Simulation summary

When LaPdGa6 [P4/mmm] is calculated with DFT-r2SCAN, the TCR at 300 K is 0.35 % per K, the volume resistivity at 77 K is 4.6 uOhm cm, the 8 nm wire resistivity at 300 K along the best of three axes is 37 uOhm cm, the current-weighted electron mean free path at 300 K is 8.0 nm, the Drude lifetime τD at T = 300 K is 9.1 fs and the Wiedemann–Franz estimate of κe at T = 300 K is 31 W/m·K.
When L12 In3Y is calculated with DFT-r2SCAN, the TCR at 300 K is 0.35 % per K, the volume resistivity at 77 K is 2.6 uOhm cm, the 8 nm wire resistivity at 300 K along the best of three axes is 29 uOhm cm, the current-weighted electron mean free path at 300 K is 9.5 nm, the Drude lifetime τD at T = 300 K is 8.6 fs and the Wiedemann–Franz estimate of κe at T = 300 K is 55 W/m·K.
When Cu7Ag [P4/mmm] is calculated with DFT-r2SCAN, the TCR at 300 K is 0.36 % per K, the volume resistivity at 77 K is 0.34 uOhm cm, the 8 nm wire resistivity at 300 K along the best of three axes is 8.7 uOhm cm, the current-weighted electron mean free path at 300 K is 35 nm, the Drude lifetime τD at T = 300 K is 30 fs and the Wiedemann–Franz estimate of κe at T = 300 K is 340 W/m·K.
When La2Ni2Zn [Immm] is calculated with DFT-r2SCAN, the TCR at 300 K is 0.34 % per K, the volume resistivity at 77 K is 17 uOhm cm, the 8 nm wire resistivity at 300 K along the best of three axes is 69 uOhm cm, the current-weighted electron mean free path at 300 K is 2.5 nm, the Drude lifetime τD at T = 300 K is 5.4 fs and the Wiedemann–Franz estimate of κe at T = 300 K is 9.3 W/m·K.
When LaPPd [P63/mmc] is calculated with DFT-r2SCAN, the TCR at 300 K is 0.36 % per K, the volume resistivity at 77 K is 10 uOhm cm, the 8 nm wire resistivity at 300 K along the best of three axes is 100 uOhm cm, the current-weighted electron mean free path at 300 K is 13 nm, the Drude lifetime τD at T = 300 K is 26 fs and the Wiedemann–Franz estimate of κe at T = 300 K is 11 W/m·K.
We ran DFT-r2SCAN on Ca3Ga5 [Cmcm] and found that its TCR at 300 K is 0.36 % per K, its volume resistivity at 77 K is 5.3 uOhm cm, its 8 nm wire resistivity at 300 K along the best of three axes is 33 uOhm cm, its current-weighted electron mean free path at 300 K is 10 nm, its Drude lifetime τD at T = 300 K is 17 fs and its Wiedemann–Franz estimate of κe at T = 300 K is 22 W/m·K.
We ran DFT-r2SCAN on Cu2GaSr [R-3m] and found that its TCR at 300 K is 0.35 % per K, its volume resistivity at 77 K is 2.9 uOhm cm, its 8 nm wire resistivity at 300 K along the best of three axes is 16 uOhm cm, its current-weighted electron mean free path at 300 K is 8.8 nm, its Drude lifetime τD at T = 300 K is 10 fs and its Wiedemann–Franz estimate of κe at T = 300 K is 51 W/m·K.
We ran DFT-r2SCAN on TbRu2CP [Cmcm] and found that its TCR at 300 K is 0.40 % per K, its volume resistivity at 77 K is 3.6 uOhm cm, its 8 nm wire resistivity at 300 K along the best of three axes is 33 uOhm cm, its current-weighted electron mean free path at 300 K is 7.7 nm, its Drude lifetime τD at T = 300 K is 15 fs and its Wiedemann–Franz estimate of κe at T = 300 K is 24 W/m·K.
When TaW3 [Immm] is calculated with PBEsol + SOC, the TCR at 300 K is 0.37 % per K, the volume resistivity at 77 K is 0.61 uOhm cm, the 8 nm wire resistivity at 300 K along the best of three axes is 18 uOhm cm, the current-weighted electron mean free path at 300 K is 26 nm, the Drude lifetime τD at T = 300 K is 26 fs and the Wiedemann–Franz estimate of κe at T = 300 K is 160 W/m·K.
When Ge6Ho2Ni [Amm2] is calculated with DFT-r2SCAN, the TCR at 300 K is 0.35 % per K, the volume resistivity at 77 K is 7.7 uOhm cm, the 8 nm wire resistivity at 300 K along the best of three axes is 45 uOhm cm, the current-weighted electron mean free path at 300 K is 6.4 nm, the Drude lifetime τD at T = 300 K is 7.3 fs and the Wiedemann–Franz estimate of κe at T = 300 K is 19 W/m·K.
When Ge3IrSr [I4mm] is calculated with PBEsol + SOC, the TCR at 300 K is 0.36 % per K, the volume resistivity at 77 K is 5.0 uOhm cm, the 8 nm wire resistivity at 300 K along the best of three axes is 34 uOhm cm, the current-weighted electron mean free path at 300 K is 7.8 nm, the Drude lifetime τD at T = 300 K is 11 fs and the Wiedemann–Franz estimate of κe at T = 300 K is 26 W/m·K.
We ran DFT-r2SCAN on ordered Sr0.5Ca0.5GaSi [P63/mmc] and found that its TCR at 300 K is 0.35 % per K, its volume resistivity at 77 K is 23 uOhm cm, its 8 nm wire resistivity at 300 K along the best of three axes is 130 uOhm cm, its current-weighted electron mean free path at 300 K is 2.4 nm, its Drude lifetime τD at T = 300 K is 4.4 fs and its Wiedemann–Franz estimate of κe at T = 300 K is 6.4 W/m·K.
We ran DFT-r2SCAN on ordered Zr0.25Ti0.75Sb0.5P0.5 [P3m1] and found that its TCR at 300 K is 0.39 % per K, its volume resistivity at 77 K is 3.8 uOhm cm, its 8 nm wire resistivity at 300 K along the best of three axes is 68 uOhm cm, its current-weighted electron mean free path at 300 K is 11 nm, its Drude lifetime τD at T = 300 K is 28 fs and its Wiedemann–Franz estimate of κe at T = 300 K is 20 W/m·K.
We ran PBEsol + SOC on Ag3Sn [I4/mmm] and found that its TCR at 300 K is 0.34 % per K, its volume resistivity at 77 K is 2.1 uOhm cm, its 8 nm wire resistivity at 300 K along the best of three axes is 20 uOhm cm, its current-weighted electron mean free path at 300 K is 12 nm, its Drude lifetime τD at T = 300 K is 11 fs and its Wiedemann–Franz estimate of κe at T = 300 K is 76 W/m·K.
When NbFeP [Pnma] is calculated with DFT-r2SCAN, the TCR at 300 K is 0.40 % per K, the volume resistivity at 77 K is 4.5 uOhm cm, the 8 nm wire resistivity at 300 K along the best of three axes is 76 uOhm cm, the current-weighted electron mean free path at 300 K is 8.1 nm, the Drude lifetime τD at T = 300 K is 31 fs and the Wiedemann–Franz estimate of κe at T = 300 K is 15 W/m·K.
When In5Sr3 [Cmcm] is calculated with DFT-r2SCAN, the TCR at 300 K is 0.34 % per K, the volume resistivity at 77 K is 8.8 uOhm cm, the 8 nm wire resistivity at 300 K along the best of three axes is 42 uOhm cm, the current-weighted electron mean free path at 300 K is 10 nm, the Drude lifetime τD at T = 300 K is 18 fs and the Wiedemann–Franz estimate of κe at T = 300 K is 17 W/m·K.